wurtzite GaN (P63mc), Ca on Ga's site next to Cd on Ga's site, charge -1, spin 1/2, about Cs symmetry, nucleus: Ca with 4 N at 2.21 to 2.25 Å, part of the defect, 2.24 Å from the atom with the most spin by hybrid DFT (HSE06) (remark: the isotropic part lacks core polarization) → isotropic ⁴³Ca hyperfine coupling a -13.8 MHz, anisotropic ⁴³Ca hyperfine constant b (A∥ = a + 2b) -5.59 MHz
amorphous mixed oxide of indium, gallium and zinc in the atomic proportions 2:1:3, O atom (neighbours Zn at 2.00 Å (which has 4 O), In at 2.07 Å (4 O), In at 2.28 Å (6 O), In at 2.37 Å (5 O); 3.18 Å from the defect) at an O vacancy with one H 2.9 Å away (charge 0; as H on metal; the missing O was bonded to 3 In; the metals nearest to the vacant site are In at 2.1 Å, In at 2.5 Å, In at 2.6 Å, Ga at 2.7 Å and Ga at 3.1 Å) by LAK on r2SCAN geometries (remark: a learned potential made the glass; the structure isn't a minimum in HSE06; it may ionize in a larger cell; this form is never the stable one in HSE06) → integrated s spin density within the atom's PAW sphere 0.008 electrons, atomic p spin population (PAW sphere) 0.051 electrons
TiSi2(131) surface step SiI2CH3(ad) → SiICH3(ad) + I(ad) (Strukturbericht C54, Si/Ti-terminated, cell edges a < b < c) by optB88-vdW//rev-vdW-DF2 (remark: not checked against measurements) → reaction energy with each species adsorbed separately -0.31 eV
bare bixbyite In2O3(111), ligand transfer O* + MoF6 → O-MoF5* + F*, which hands F to a top In atom (originally bonded to 5 O), 1.78 nm² cell by rev-vdW-DF2//r2SCAN+rVV10 (remark: not checked against measurements; the ligand ends on another atom) → reaction energy with the separated reactants as the zero of energy -1.67 eV
slab model of the orthorhombic Pca21 ZrO2 (111) surface (free-standing, 6 cation layers), polarization along c, 1×2 surface cell, positive and negative polar surfaces bearing 2 OH⁻ and 2 H⁺ respectively, Y-doped (2 on Zr sites, with 1 O vacancy, per 92 Å² cell), dopants in the surface cation layer on the positive side by r2SCAN+rVV10 (remark: not checked against measurements; sensitive to the arrangement of H; the k-mesh can miss a band edge) → ionization potential of the positively poled surface 6.58 eV, ionisation energy at the polarisation's negative face 6.30 eV, electron affinity (positive polarization face) 2.29 eV, EA (negative polar face) 2.02 eV, calculated bandgap (counting any surface states) 4.29 eV
monoclinic HfO2 (P21/c), Ca on Hf's site next to Nb on Hf's site, charge 0, spin 1/2, about C1 symmetry, nucleus: Hf with 7 O at 2.04 to 2.22 Å, 2.21 Å from the atom with the most spin by DD-PBE0 on HSE06 geometries (remark: this charge is never the stable one) → Voronoi atomic spin population ρ -0.011 electrons
hexagonal La2O3 (P-3m1), interstitial Mn by r2SCAN with HSE06 band edges (remark: a lower state may be missing) → ZPL (e⁻ capture at q = +3) 3.13 eV, Franck–Condon relaxation energy on electron trapping by the +3 charge state 1.74 eV, ⟨ħω⟩ (e⁻ capture, initial q = +3) 53 meV, lower limit of the Huang-Rhys parameter for electron capture at q = +3 32.7, classical electron capture barrier ΔE_b (initial charge +3) 0.28 eV, spectral width of the emission at T = 300 K (e⁻ capture, initial q = +3) 0.81 eV
pristine TiC(100), ordered monolayer of the carboxylic acid C13H26O2 (R-COOH → RCOO* + ½ H2, R = dodecyl), molecular coverage 5.36 nm⁻², 1 per periodic cell by BEEF-vdW on rev-vdW-DF2 geometries (remark: this kind of calculation missed its lab check; such changes were mostly too negative) → work function change upon coating -0.20 eV